Relaxed structures from a DFT study of these cases:
- tricarbonyl(trimethylenemethane)ruthenium adsorbed on bare TiC(100)
- the reaction Ru(tmm)(CO)3 → Ru(tmm)(CO)2* + CO* (Ru(tmm)(CO)3 = tricarbonyl(trimethylenemethane)ruthenium) on bare TiC(100)
- the reaction Ru(tmm)(CO)3 → C7H5O3Ru* + H* (by C-H scission; Ru(tmm)(CO)3 = tricarbonyl(trimethylenemethane)ruthenium) on bare TiC(100)

They can include metastable forms and reference structures, such as a clean host or a free molecule. Learned potentials proposed many of the starting structures, and made any amorphous part.

A slab (C59H6O3RuTi52), relaxed in r2SCAN+rVV10 with the first 52 atoms held:
121
Lattice="11.0156 0 0 0 11.0156 0 0 0 27.5" pbc="T T F"
C 0 0 6
Ti 2.118 0.424 6
C 4.237 0.847 6
Ti 6.355 1.271 6
C 8.474 1.695 6
Ti 10.592 2.118 6
C 1.695 2.542 6
Ti 3.813 2.966 6
C 5.932 3.389 6
Ti 8.05 3.813 6
C 10.168 4.237 6
Ti 1.271 4.66 6
C 3.389 5.084 6
Ti 5.508 5.508 6
C 7.626 5.932 6
Ti 9.745 6.355 6
C 0.847 6.779 6
Ti 2.966 7.203 6
C 5.084 7.626 6
Ti 7.203 8.05 6
C 9.321 8.474 6
Ti 0.424 8.897 6
C 2.542 9.321 6
Ti 4.66 9.745 6
C 6.779 10.168 6
Ti 8.897 10.592 6
Ti 0 0 8.16
C 2.118 0.424 8.16
Ti 4.237 0.847 8.16
C 6.355 1.271 8.16
Ti 8.474 1.695 8.16
C 10.592 2.118 8.16
Ti 1.695 2.542 8.16
C 3.813 2.966 8.16
Ti 5.932 3.389 8.16
C 8.05 3.813 8.16
Ti 10.168 4.237 8.16
C 1.271 4.66 8.16
Ti 3.389 5.084 8.16
C 5.508 5.508 8.16
Ti 7.626 5.932 8.16
C 9.745 6.355 8.16
Ti 0.847 6.779 8.16
C 2.966 7.203 8.16
Ti 5.084 7.626 8.16
C 7.203 8.05 8.16
Ti 9.321 8.474 8.16
C 0.424 8.897 8.16
Ti 2.542 9.321 8.16
C 4.66 9.745 8.16
Ti 6.779 10.168 8.16
C 8.897 10.592 8.16
Ti 2.127 0.432 10.257
C 4.224 0.845 10.34
Ti 6.367 1.274 10.29
C 8.469 1.693 10.327
Ti 10.59 2.103 10.346
Ti 3.818 2.957 10.31
C 5.93 3.389 10.316
Ti 8.043 3.807 10.298
C 10.166 4.234 10.329
Ti 1.272 4.668 10.291
C 3.389 5.093 10.315
Ti 5.507 5.514 10.283
C 7.622 5.936 10.304
Ti 9.739 6.361 10.279
C 0.849 6.774 10.315
Ti 2.97 7.193 10.281
C 5.085 7.622 10.308
Ti 7.2 8.045 10.281
C 9.319 8.465 10.309
Ti 0.427 8.895 10.297
C 2.541 9.334 10.345
Ti 4.657 9.755 10.312
C 6.786 10.171 10.318
Ti 8.887 10.599 10.306
C 0.016 0.002 10.37
C 1.702 2.525 10.364
Ti 5.934 3.426 12.384
Ti 10.14 4.308 12.374
Ti 3.408 5.105 12.392
Ti 7.615 5.931 12.381
Ti 0.843 6.773 12.386
Ti 5.097 7.625 12.382
Ti 9.301 8.445 12.378
Ti 2.563 9.229 12.405
Ti 6.79 10.132 12.388
Ti 4.37 0.861 12.488
C 6.361 1.277 12.513
Ti 8.398 1.704 12.518
C 10.567 2.168 12.513
Ti 1.746 2.655 12.455
C 3.824 3.008 12.491
C 8.018 3.851 12.464
C 1.275 4.666 12.499
C 5.505 5.516 12.49
C 9.738 6.354 12.492
C 2.961 7.212 12.504
C 7.198 8.044 12.49
C 0.415 8.865 12.485
C 4.684 9.71 12.468
C 8.894 10.543 12.491
Ti 10.954 10.892 12.457
C 2.088 0.394 12.966
C 10.357 1.857 13.892
C 2.793 0.587 14.161
O 9.192 1.958 14.432
O 3.957 0.654 14.569
Ru 0.993 1.12 14.944
H 0.358 9.325 15.244
C 1.698 2.84 15.329
H 9.832 10.325 15.369
C 10.901 10.256 15.536
O 2.043 3.829 15.805
H 2.412 10.088 16.409
H 9.837 1.424 16.618
C 0.456 11.004 16.615
C 1.872 10.975 16.715
C 10.887 1.275 16.831
H 2.374 0.612 17.417
H 0.327 1.939 17.555

A slab (C59H6O3RuTi52), relaxed in r2SCAN+rVV10 with the first 52 atoms held:
121
Lattice="11.0156 0 0 0 11.0156 0 0 0 27.5" pbc="T T F"
C 0 0 6
Ti 2.118 0.424 6
C 4.237 0.847 6
Ti 6.355 1.271 6
C 8.474 1.695 6
Ti 10.592 2.118 6
C 1.695 2.542 6
Ti 3.813 2.966 6
C 5.932 3.389 6
Ti 8.05 3.813 6
C 10.168 4.237 6
Ti 1.271 4.66 6
C 3.389 5.084 6
Ti 5.508 5.508 6
C 7.626 5.932 6
Ti 9.745 6.355 6
C 0.847 6.779 6
Ti 2.966 7.203 6
C 5.084 7.626 6
Ti 7.203 8.05 6
C 9.321 8.474 6
Ti 0.424 8.897 6
C 2.542 9.321 6
Ti 4.66 9.745 6
C 6.779 10.168 6
Ti 8.897 10.592 6
Ti 0 0 8.16
C 2.118 0.424 8.16
Ti 4.237 0.847 8.16
C 6.355 1.271 8.16
Ti 8.474 1.695 8.16
C 10.592 2.118 8.16
Ti 1.695 2.542 8.16
C 3.813 2.966 8.16
Ti 5.932 3.389 8.16
C 8.05 3.813 8.16
Ti 10.168 4.237 8.16
C 1.271 4.66 8.16
Ti 3.389 5.084 8.16
C 5.508 5.508 8.16
Ti 7.626 5.932 8.16
C 9.745 6.355 8.16
Ti 0.847 6.779 8.16
C 2.966 7.203 8.16
Ti 5.084 7.626 8.16
C 7.203 8.05 8.16
Ti 9.321 8.474 8.16
C 0.424 8.897 8.16
Ti 2.542 9.321 8.16
C 4.66 9.745 8.16
Ti 6.779 10.168 8.16
C 8.897 10.592 8.16
Ti 2.116 0.422 10.284
C 4.237 0.84 10.311
Ti 6.357 1.268 10.275
C 8.477 1.699 10.307
Ti 10.596 2.12 10.283
C 1.695 2.541 10.311
Ti 3.811 2.976 10.31
C 5.93 3.4 10.344
Ti 8.052 3.807 10.294
C 10.178 4.232 10.31
Ti 1.268 4.657 10.284
C 3.405 5.087 10.339
Ti 5.497 5.513 10.258
Ti 9.751 6.367 10.305
C 0.843 6.78 10.321
Ti 2.966 7.193 10.313
Ti 7.208 8.036 10.346
C 9.32 8.475 10.326
Ti 0.416 8.9 10.29
C 2.538 9.324 10.314
Ti 4.654 9.752 10.292
C 6.778 10.17 10.334
Ti 8.909 10.586 10.299
C 0.002 11.014 10.31
C 7.611 5.927 10.358
C 5.083 7.608 10.372
Ti 0.003 0.018 12.387
Ti 4.217 0.85 12.383
Ti 8.498 1.687 12.378
Ti 1.69 2.518 12.383
Ti 5.95 3.297 12.402
Ti 10.192 4.217 12.386
Ti 7.733 5.841 12.442
Ti 0.839 6.783 12.391
Ti 2.515 9.337 12.384
Ti 6.779 10.241 12.379
C 2.114 0.426 12.489
C 6.36 1.28 12.499
C 10.602 2.115 12.487
C 3.806 2.922 12.468
C 8.069 3.792 12.486
C 1.268 4.654 12.498
Ti 3.264 5.048 12.486
C 9.769 6.314 12.486
C 2.936 7.231 12.492
Ti 4.993 7.715 12.471
C 7.201 8.094 12.518
Ti 9.393 8.516 12.515
C 0.425 8.906 12.507
C 4.648 9.75 12.505
C 8.914 10.635 12.464
C 5.557 5.498 12.952
C 7.562 7.826 13.877
C 4.859 5.363 14.155
O 8.568 8.433 14.412
O 3.74 5.011 14.554
Ru 6.406 6.443 14.955
H 3.813 7.72 15.343
H 5.093 9.036 15.319
C 7.737 5.156 15.361
C 4.843 8.004 15.534
O 8.516 4.44 15.811
H 7.284 8.639 16.418
C 5.532 7.358 16.618
H 4.244 5.608 16.668
C 6.924 7.663 16.713
C 5.23 5.997 16.874
H 7.526 7.132 17.44
H 5.833 5.463 17.598

A slab (C59H6O3RuTi52), relaxed in r2SCAN+rVV10 with the first 52 atoms held:
121
Lattice="11.0156 0 0 0 11.0156 0 0 0 27.5" pbc="T T F"
C 0 0 6
Ti 2.118 0.424 6
C 4.237 0.847 6
Ti 6.355 1.271 6
C 8.474 1.695 6
Ti 10.592 2.118 6
C 1.695 2.542 6
Ti 3.813 2.966 6
C 5.932 3.389 6
Ti 8.05 3.813 6
C 10.168 4.237 6
Ti 1.271 4.66 6
C 3.389 5.084 6
Ti 5.508 5.508 6
C 7.626 5.932 6
Ti 9.745 6.355 6
C 0.847 6.779 6
Ti 2.966 7.203 6
C 5.084 7.626 6
Ti 7.203 8.05 6
C 9.321 8.474 6
Ti 0.424 8.897 6
C 2.542 9.321 6
Ti 4.66 9.745 6
C 6.779 10.168 6
Ti 8.897 10.592 6
Ti 0 0 8.16
C 2.118 0.424 8.16
Ti 4.237 0.847 8.16
C 6.355 1.271 8.16
Ti 8.474 1.695 8.16
C 10.592 2.118 8.16
Ti 1.695 2.542 8.16
C 3.813 2.966 8.16
Ti 5.932 3.389 8.16
C 8.05 3.813 8.16
Ti 10.168 4.237 8.16
C 1.271 4.66 8.16
Ti 3.389 5.084 8.16
C 5.508 5.508 8.16
Ti 7.626 5.932 8.16
C 9.745 6.355 8.16
Ti 0.847 6.779 8.16
C 2.966 7.203 8.16
Ti 5.084 7.626 8.16
C 7.203 8.05 8.16
Ti 9.321 8.474 8.16
C 0.424 8.897 8.16
Ti 2.542 9.321 8.16
C 4.66 9.745 8.16
Ti 6.779 10.168 8.16
C 8.897 10.592 8.16
C 0 0 10.324
Ti 2.114 0.423 10.3
C 4.238 0.848 10.318
Ti 6.355 1.267 10.301
C 8.474 1.694 10.321
Ti 10.593 2.115 10.301
C 1.694 2.542 10.319
Ti 3.814 2.966 10.296
C 5.931 3.39 10.318
Ti 8.05 3.813 10.295
C 10.168 4.237 10.318
Ti 1.271 4.66 10.296
C 3.39 5.084 10.319
Ti 5.508 5.507 10.296
C 7.626 5.931 10.318
Ti 9.745 6.355 10.295
C 0.848 6.779 10.318
Ti 2.966 7.202 10.295
C 5.085 7.626 10.319
Ti 7.202 8.055 10.301
C 9.321 8.475 10.322
Ti 0.423 8.902 10.301
C 2.541 9.321 10.318
Ti 4.665 9.746 10.3
C 6.779 10.168 10.324
Ti 8.897 10.592 10.307
Ti 0.003 0.003 12.433
Ti 4.232 0.849 12.394
Ti 8.473 1.699 12.393
Ti 1.697 2.545 12.396
Ti 5.931 3.388 12.397
Ti 10.169 4.237 12.396
Ti 3.389 5.084 12.397
Ti 7.625 5.931 12.392
Ti 0.848 6.779 12.391
Ti 5.082 7.624 12.395
Ti 9.322 8.47 12.398
Ti 2.546 9.32 12.393
Ti 6.776 10.17 12.432
C 2.127 0.426 12.495
C 6.354 1.277 12.501
C 10.591 2.124 12.5
C 3.813 2.967 12.501
C 8.05 3.813 12.502
C 1.272 4.661 12.503
C 5.507 5.508 12.503
C 9.745 6.354 12.5
C 2.966 7.201 12.502
C 7.203 8.043 12.505
C 0.425 8.89 12.505
C 4.652 9.742 12.495
C 8.897 10.594 12.508
O 0.09 0.011 15.005
O 6.694 10.147 15.009
H 8.683 6.975 15.423
H 10.481 7.331 15.422
C 7.608 9.9 15.66
C 10.358 10.448 15.658
C 9.529 7.421 15.931
Ru 9.121 9.484 16.732
C 9.508 7.533 17.356
H 7.348 7.364 17.459
H 0.553 8.2 17.457
C 8.223 7.803 17.922
C 10.593 8.272 17.921
C 8.849 10.857 18.042
O 8.691 0.638 18.846
H 8.152 8.01 18.982
H 10.581 8.491 18.981

A slab (C59H6O3RuTi52), relaxed in r2SCAN+rVV10 with the first 52 atoms held:
121
Lattice="11.0156 0 0 0 11.0156 0 0 0 27.5" pbc="T T F"
C 0 0 6
Ti 2.118 0.424 6
C 4.237 0.847 6
Ti 6.355 1.271 6
C 8.474 1.695 6
Ti 10.592 2.118 6
C 1.695 2.542 6
Ti 3.813 2.966 6
C 5.932 3.389 6
Ti 8.05 3.813 6
C 10.168 4.237 6
Ti 1.271 4.66 6
C 3.389 5.084 6
Ti 5.508 5.508 6
C 7.626 5.932 6
Ti 9.745 6.355 6
C 0.847 6.779 6
Ti 2.966 7.203 6
C 5.084 7.626 6
Ti 7.203 8.05 6
C 9.321 8.474 6
Ti 0.424 8.897 6
C 2.542 9.321 6
Ti 4.66 9.745 6
C 6.779 10.168 6
Ti 8.897 10.592 6
Ti 0 0 8.16
C 2.118 0.424 8.16
Ti 4.237 0.847 8.16
C 6.355 1.271 8.16
Ti 8.474 1.695 8.16
C 10.592 2.118 8.16
Ti 1.695 2.542 8.16
C 3.813 2.966 8.16
Ti 5.932 3.389 8.16
C 8.05 3.813 8.16
Ti 10.168 4.237 8.16
C 1.271 4.66 8.16
Ti 3.389 5.084 8.16
C 5.508 5.508 8.16
Ti 7.626 5.932 8.16
C 9.745 6.355 8.16
Ti 0.847 6.779 8.16
C 2.966 7.203 8.16
Ti 5.084 7.626 8.16
C 7.203 8.05 8.16
Ti 9.321 8.474 8.16
C 0.424 8.897 8.16
Ti 2.542 9.321 8.16
C 4.66 9.745 8.16
Ti 6.779 10.168 8.16
C 8.897 10.592 8.16
C 0 0.002 10.317
Ti 2.119 0.423 10.298
C 4.236 0.847 10.321
Ti 6.355 1.271 10.298
C 8.473 1.695 10.32
Ti 10.592 2.118 10.297
C 1.695 2.542 10.32
Ti 3.813 2.965 10.297
C 5.932 3.389 10.32
Ti 8.05 3.813 10.298
C 10.169 4.238 10.321
Ti 1.27 4.663 10.3
C 3.39 5.084 10.319
Ti 5.509 5.507 10.296
C 7.627 5.931 10.32
Ti 9.746 6.355 10.299
C 0.847 6.778 10.323
Ti 2.964 7.203 10.301
C 5.085 7.626 10.319
Ti 7.203 8.05 10.297
C 9.319 8.473 10.318
Ti 0.426 8.895 10.301
C 2.543 9.321 10.322
Ti 4.658 9.744 10.299
C 6.779 10.168 10.32
Ti 8.896 10.593 10.296
Ti 11.014 0 12.392
Ti 4.237 0.848 12.4
Ti 8.473 1.695 12.4
Ti 1.695 2.542 12.399
Ti 5.932 3.389 12.4
Ti 10.168 4.236 12.399
Ti 3.392 5.083 12.393
Ti 7.627 5.932 12.4
Ti 0.847 6.78 12.418
Ti 5.085 7.624 12.395
Ti 9.321 8.476 12.395
Ti 2.54 9.321 12.413
Ti 6.778 10.168 12.4
C 2.116 0.424 12.507
C 6.355 1.271 12.503
C 10.591 2.119 12.503
C 3.814 2.965 12.502
C 8.05 3.813 12.503
C 1.272 4.658 12.505
C 5.509 5.507 12.502
C 9.743 6.356 12.507
C 2.972 7.199 12.497
C 7.202 8.05 12.503
C 0.417 8.903 12.475
C 4.662 9.744 12.506
C 8.897 10.592 12.503
H 1.91 6.408 15.149
H 3.136 8.558 15.212
C 0.976 8.36 15.385
H 0.097 6.373 15.492
C 1.025 6.933 15.492
C 2.226 9.036 15.559
H 2.234 10.119 15.603
H 9.92 8.46 16.021
C 10.873 8.977 16.026
H 10.828 10.059 16.068
Ru 1.378 8.069 17.405
C 2.967 7.151 17.955
O 3.928 6.6 18.237
C 0.163 7.087 18.507
C 1.566 9.561 18.582
O 10.425 6.496 19.13
O 1.669 10.482 19.251

A slab (C59H6O3RuTi52), relaxed in r2SCAN+rVV10 with the first 52 atoms held:
121
Lattice="11.0156 0 0 0 11.0156 0 0 0 27.5" pbc="T T F"
C 0 0 6
Ti 2.118 0.424 6
C 4.237 0.847 6
Ti 6.355 1.271 6
C 8.474 1.695 6
Ti 10.592 2.118 6
C 1.695 2.542 6
Ti 3.813 2.966 6
C 5.932 3.389 6
Ti 8.05 3.813 6
C 10.168 4.237 6
Ti 1.271 4.66 6
C 3.389 5.084 6
Ti 5.508 5.508 6
C 7.626 5.932 6
Ti 9.745 6.355 6
C 0.847 6.779 6
Ti 2.966 7.203 6
C 5.084 7.626 6
Ti 7.203 8.05 6
C 9.321 8.474 6
Ti 0.424 8.897 6
C 2.542 9.321 6
Ti 4.66 9.745 6
C 6.779 10.168 6
Ti 8.897 10.592 6
Ti 0 0 8.16
C 2.118 0.424 8.16
Ti 4.237 0.847 8.16
C 6.355 1.271 8.16
Ti 8.474 1.695 8.16
C 10.592 2.118 8.16
Ti 1.695 2.542 8.16
C 3.813 2.966 8.16
Ti 5.932 3.389 8.16
C 8.05 3.813 8.16
Ti 10.168 4.237 8.16
C 1.271 4.66 8.16
Ti 3.389 5.084 8.16
C 5.508 5.508 8.16
Ti 7.626 5.932 8.16
C 9.745 6.355 8.16
Ti 0.847 6.779 8.16
C 2.966 7.203 8.16
Ti 5.084 7.626 8.16
C 7.203 8.05 8.16
Ti 9.321 8.474 8.16
C 0.424 8.897 8.16
Ti 2.542 9.321 8.16
C 4.66 9.745 8.16
Ti 6.779 10.168 8.16
C 8.897 10.592 8.16
Ti 2.12 0.414 10.31
C 4.237 0.849 10.311
Ti 6.35 1.271 10.282
C 8.47 1.691 10.306
Ti 10.591 2.121 10.275
C 1.695 2.55 10.312
Ti 3.815 2.968 10.285
C 5.93 3.391 10.31
Ti 8.037 3.818 10.298
C 10.169 4.234 10.333
Ti 1.278 4.652 10.292
C 3.394 5.081 10.316
Ti 5.516 5.506 10.291
C 7.625 5.93 10.326
Ti 9.738 6.367 10.346
Ti 2.968 7.212 10.312
C 5.089 7.626 10.321
Ti 7.197 8.037 10.306
Ti 0.435 8.893 10.257
C 2.528 9.319 10.338
Ti 4.663 9.748 10.284
C 6.77 10.172 10.309
Ti 8.896 10.596 10.296
C 0.002 11.005 10.345
C 0.848 6.798 10.364
C 9.337 8.477 10.369
Ti 10.998 0.089 12.403
Ti 4.242 0.872 12.383
Ti 8.449 1.701 12.375
Ti 1.714 2.54 12.385
Ti 5.928 3.373 12.388
Ti 10.169 4.161 12.379
Ti 3.414 5.07 12.39
Ti 5.093 7.623 12.392
Ti 6.755 10.189 12.379
C 2.126 0.466 12.469
C 6.346 1.274 12.488
C 10.588 2.106 12.5
C 3.817 2.963 12.489
C 8.031 3.77 12.464
C 1.28 4.657 12.502
C 5.507 5.5 12.507
Ti 7.555 5.889 12.514
C 9.737 6.299 12.51
Ti 0.939 6.693 12.456
C 2.993 7.175 12.49
C 7.182 8.089 12.492
Ti 9.218 8.563 12.456
Ti 2.669 9.361 12.485
C 4.666 9.751 12.498
C 8.876 10.614 12.485
C 0.384 8.912 12.964
C 9.431 6.5 13.892
C 1.107 9.004 14.16
O 8.396 5.957 14.43
O 2.207 9.393 14.568
Ru 10.671 7.815 14.943
H 8.975 10.15 15.226
C 0.972 6.505 15.333
H 7.957 8.62 15.366
C 8.91 9.111 15.528
O 1.674 5.726 15.806
H 0.15 10.272 16.387
H 8.795 6.695 16.628
C 9.732 8.658 16.608
C 0.005 9.246 16.703
C 9.703 7.246 16.834
H 0.728 8.849 17.405
H 10.383 6.822 17.563

A slab (C59H6O3RuTi52), relaxed in r2SCAN+rVV10 with the first 52 atoms held:
121
Lattice="11.0156 0 0 0 11.0156 0 0 0 27.5" pbc="T T F"
C 0 0 6
Ti 2.118 0.424 6
C 4.237 0.847 6
Ti 6.355 1.271 6
C 8.474 1.695 6
Ti 10.592 2.118 6
C 1.695 2.542 6
Ti 3.813 2.966 6
C 5.932 3.389 6
Ti 8.05 3.813 6
C 10.168 4.237 6
Ti 1.271 4.66 6
C 3.389 5.084 6
Ti 5.508 5.508 6
C 7.626 5.932 6
Ti 9.745 6.355 6
C 0.847 6.779 6
Ti 2.966 7.203 6
C 5.084 7.626 6
Ti 7.203 8.05 6
C 9.321 8.474 6
Ti 0.424 8.897 6
C 2.542 9.321 6
Ti 4.66 9.745 6
C 6.779 10.168 6
Ti 8.897 10.592 6
Ti 0 0 8.16
C 2.118 0.424 8.16
Ti 4.237 0.847 8.16
C 6.355 1.271 8.16
Ti 8.474 1.695 8.16
C 10.592 2.118 8.16
Ti 1.695 2.542 8.16
C 3.813 2.966 8.16
Ti 5.932 3.389 8.16
C 8.05 3.813 8.16
Ti 10.168 4.237 8.16
C 1.271 4.66 8.16
Ti 3.389 5.084 8.16
C 5.508 5.508 8.16
Ti 7.626 5.932 8.16
C 9.745 6.355 8.16
Ti 0.847 6.779 8.16
C 2.966 7.203 8.16
Ti 5.084 7.626 8.16
C 7.203 8.05 8.16
Ti 9.321 8.474 8.16
C 0.424 8.897 8.16
Ti 2.542 9.321 8.16
C 4.66 9.745 8.16
Ti 6.779 10.168 8.16
C 8.897 10.592 8.16
Ti 2.111 0.416 10.331
C 4.24 0.849 10.334
Ti 6.362 1.274 10.289
C 8.472 1.695 10.319
Ti 10.588 2.123 10.294
C 1.693 2.547 10.335
Ti 3.819 2.972 10.296
C 5.933 3.393 10.318
Ti 8.047 3.814 10.292
C 10.166 4.235 10.32
Ti 1.269 4.669 10.289
C 3.391 5.089 10.322
Ti 5.511 5.509 10.294
C 7.626 5.931 10.317
Ti 9.745 6.348 10.294
C 0.845 6.781 10.334
Ti 2.964 7.199 10.3
C 5.089 7.627 10.32
Ti 7.198 8.046 10.289
C 9.327 8.471 10.33
Ti 0.423 8.89 10.289
C 2.537 9.318 10.35
Ti 4.668 9.742 10.294
C 6.78 10.167 10.322
Ti 8.894 10.595 10.291
C 0 11.01 10.346
Ti 10.938 0.029 12.44
Ti 4.305 0.868 12.39
Ti 8.465 1.705 12.393
Ti 1.687 2.613 12.391
Ti 5.937 3.401 12.398
Ti 10.152 4.233 12.392
Ti 3.403 5.088 12.396
Ti 7.63 5.931 12.393
Ti 0.839 6.735 12.442
Ti 5.099 7.619 12.397
Ti 9.298 8.457 12.376
O 0.38 8.848 12.389
Ti 2.606 9.272 12.43
Ti 6.784 10.16 12.395
C 2.149 0.462 12.498
C 6.359 1.276 12.499
C 10.578 2.111 12.503
C 3.821 2.984 12.5
C 8.048 3.815 12.498
C 1.27 4.672 12.495
C 5.512 5.514 12.5
C 9.732 6.349 12.485
C 2.977 7.215 12.5
C 7.222 8.054 12.5
C 4.66 9.736 12.501
C 8.9 10.596 12.495
C 1.8 0.008 13.764
O 0.771 6.863 14.737
C 1.248 10.424 14.732
H 9.103 10.614 15.236
C 0.653 7.815 15.406
H 8.708 8.908 15.793
C 9.304 9.806 15.928
Ru 0.488 9.436 16.278
H 10.479 1.066 16.632
C 2.14 9.381 17.22
C 9.78 10.12 17.242
C 10.645 0.238 17.311
O 3.12 9.338 17.81
H 9.604 8.076 17.941
C 10.159 9 18.04
H 0.11 0.474 18.252
H 10.631 9.175 18.999

A slab (C59H6O3RuTi52), relaxed in r2SCAN+rVV10 with the first 52 atoms held:
121
Lattice="11.0156 0 0 0 11.0156 0 0 0 27.5" pbc="T T F"
C 0 0 6
Ti 2.118 0.424 6
C 4.237 0.847 6
Ti 6.355 1.271 6
C 8.474 1.695 6
Ti 10.592 2.118 6
C 1.695 2.542 6
Ti 3.813 2.966 6
C 5.932 3.389 6
Ti 8.05 3.813 6
C 10.168 4.237 6
Ti 1.271 4.66 6
C 3.389 5.084 6
Ti 5.508 5.508 6
C 7.626 5.932 6
Ti 9.745 6.355 6
C 0.847 6.779 6
Ti 2.966 7.203 6
C 5.084 7.626 6
Ti 7.203 8.05 6
C 9.321 8.474 6
Ti 0.424 8.897 6
C 2.542 9.321 6
Ti 4.66 9.745 6
C 6.779 10.168 6
Ti 8.897 10.592 6
Ti 0 0 8.16
C 2.118 0.424 8.16
Ti 4.237 0.847 8.16
C 6.355 1.271 8.16
Ti 8.474 1.695 8.16
C 10.592 2.118 8.16
Ti 1.695 2.542 8.16
C 3.813 2.966 8.16
Ti 5.932 3.389 8.16
C 8.05 3.813 8.16
Ti 10.168 4.237 8.16
C 1.271 4.66 8.16
Ti 3.389 5.084 8.16
C 5.508 5.508 8.16
Ti 7.626 5.932 8.16
C 9.745 6.355 8.16
Ti 0.847 6.779 8.16
C 2.966 7.203 8.16
Ti 5.084 7.626 8.16
C 7.203 8.05 8.16
Ti 9.321 8.474 8.16
C 0.424 8.897 8.16
Ti 2.542 9.321 8.16
C 4.66 9.745 8.16
Ti 6.779 10.168 8.16
C 8.897 10.592 8.16
C 0.005 0 10.311
Ti 2.116 0.419 10.278
C 4.232 0.833 10.309
Ti 6.354 1.262 10.282
C 8.475 1.709 10.335
Ti 10.595 2.12 10.29
C 1.698 2.541 10.314
Ti 3.796 2.967 10.292
Ti 8.053 3.811 10.263
C 10.168 4.233 10.331
Ti 1.28 4.661 10.275
C 3.398 5.085 10.333
Ti 5.489 5.511 10.267
Ti 9.763 6.374 10.297
C 0.846 6.784 10.319
Ti 2.967 7.196 10.306
Ti 7.205 8.055 10.329
C 9.325 8.487 10.324
Ti 0.421 8.903 10.282
C 2.54 9.323 10.312
Ti 4.652 9.746 10.285
C 6.776 10.168 10.332
Ti 8.912 10.575 10.29
C 5.933 3.397 10.367
C 7.618 5.921 10.358
C 5.083 7.608 10.368
Ti 0.022 0.015 12.381
Ti 4.201 0.819 12.377
Ti 8.516 1.6 12.388
Ti 1.69 2.51 12.381
Ti 5.822 3.255 12.401
Ti 10.276 4.25 12.388
Ti 7.735 5.999 12.388
Ti 0.851 6.802 12.384
Ti 2.521 9.329 12.381
Ti 6.761 10.222 12.38
C 2.115 0.422 12.493
C 6.342 1.26 12.5
C 10.609 2.112 12.493
C 3.808 2.922 12.473
C 1.26 4.656 12.503
Ti 3.267 5.058 12.482
C 9.77 6.343 12.477
C 2.939 7.234 12.487
Ti 4.997 7.701 12.466
C 7.204 8.075 12.502
Ti 9.407 8.536 12.518
C 0.428 8.909 12.512
C 4.653 9.739 12.514
C 8.912 10.639 12.466
C 8.064 3.793 12.744
C 5.534 5.495 12.942
C 7.564 7.785 13.879
C 7.822 4.07 13.99
C 4.817 5.456 14.16
O 8.531 8.467 14.405
O 3.689 5.097 14.543
Ru 6.403 6.401 14.907
O 7.538 4.336 15.127
H 4.213 8.012 15.579
H 5.727 9.042 15.567
C 5.287 8.064 15.731
H 7.84 8.125 16.532
H 4.236 5.787 16.678
C 5.873 7.212 16.745
C 7.296 7.216 16.744
C 5.295 5.926 16.841
H 7.817 6.448 17.304
H 5.819 5.155 17.394

A slab (C59H6O3RuTi52), relaxed in r2SCAN+rVV10 with the first 52 atoms held:
121
Lattice="11.0156 0 0 0 11.0156 0 0 0 27.5" pbc="T T F"
C 0 0 6
Ti 2.118 0.424 6
C 4.237 0.847 6
Ti 6.355 1.271 6
C 8.474 1.695 6
Ti 10.592 2.118 6
C 1.695 2.542 6
Ti 3.813 2.966 6
C 5.932 3.389 6
Ti 8.05 3.813 6
C 10.168 4.237 6
Ti 1.271 4.66 6
C 3.389 5.084 6
Ti 5.508 5.508 6
C 7.626 5.932 6
Ti 9.745 6.355 6
C 0.847 6.779 6
Ti 2.966 7.203 6
C 5.084 7.626 6
Ti 7.203 8.05 6
C 9.321 8.474 6
Ti 0.424 8.897 6
C 2.542 9.321 6
Ti 4.66 9.745 6
C 6.779 10.168 6
Ti 8.897 10.592 6
Ti 0 0 8.16
C 2.118 0.424 8.16
Ti 4.237 0.847 8.16
C 6.355 1.271 8.16
Ti 8.474 1.695 8.16
C 10.592 2.118 8.16
Ti 1.695 2.542 8.16
C 3.813 2.966 8.16
Ti 5.932 3.389 8.16
C 8.05 3.813 8.16
Ti 10.168 4.237 8.16
C 1.271 4.66 8.16
Ti 3.389 5.084 8.16
C 5.508 5.508 8.16
Ti 7.626 5.932 8.16
C 9.745 6.355 8.16
Ti 0.847 6.779 8.16
C 2.966 7.203 8.16
Ti 5.084 7.626 8.16
C 7.203 8.05 8.16
Ti 9.321 8.474 8.16
C 0.424 8.897 8.16
Ti 2.542 9.321 8.16
C 4.66 9.745 8.16
Ti 6.779 10.168 8.16
C 8.897 10.592 8.16
Ti 2.114 0.433 10.287
C 4.232 0.848 10.325
Ti 6.351 1.272 10.272
C 8.477 1.695 10.329
Ti 3.822 2.961 10.299
C 5.927 3.391 10.305
Ti 8.056 3.823 10.295
C 10.167 4.236 10.324
Ti 1.26 4.66 10.3
C 3.394 5.093 10.308
Ti 5.507 5.511 10.278
C 7.625 5.931 10.307
Ti 9.742 6.345 10.289
C 0.847 6.775 10.327
Ti 2.971 7.192 10.279
C 5.088 7.621 10.303
Ti 7.197 8.044 10.274
C 9.322 8.469 10.325
Ti 0.421 8.918 10.324
Ti 4.666 9.755 10.297
C 6.778 10.167 10.303
Ti 8.904 10.591 10.298
Ti 10.605 2.117 10.356
C 1.695 2.528 10.368
C 2.536 9.335 10.357
C 0.018 11.014 10.365
Ti 8.398 1.696 12.373
Ti 5.94 3.416 12.376
Ti 3.414 5.101 12.384
Ti 7.602 5.927 12.382
Ti 0.863 6.737 12.379
Ti 5.099 7.62 12.377
Ti 9.255 8.43 12.38
Ti 2.616 9.243 12.4
Ti 6.784 10.146 12.368
Ti 4.364 0.861 12.46
C 6.364 1.277 12.487
C 10.531 2.138 12.549
Ti 1.78 2.649 12.457
C 3.836 3.013 12.479
C 8.005 3.833 12.461
Ti 10.118 4.311 12.511
C 1.314 4.685 12.486
C 5.513 5.518 12.486
C 9.73 6.355 12.502
C 2.978 7.212 12.494
C 7.199 8.044 12.48
C 0.428 8.847 12.537
C 4.683 9.705 12.46
C 8.846 10.571 12.467
Ti 10.895 10.932 12.612
C 2.137 0.42 12.897
H 0.22 9.025 13.631
C 10.789 2.535 13.922
C 2.814 0.661 14.125
O 10.2 3.547 14.441
O 3.986 0.657 14.528
C 10.47 10.887 14.81
H 9.496 0.352 14.934
Ru 1.094 1.299 14.917
H 1.765 9.535 15.448
C 2.03 2.765 15.668
C 1.49 10.362 16.095
C 0.161 10.853 16.07
O 2.494 3.688 16.166
C 10.985 1.062 16.811
H 10.019 1.55 16.779
H 2.106 10.507 16.973
H 0.58 1.255 17.687
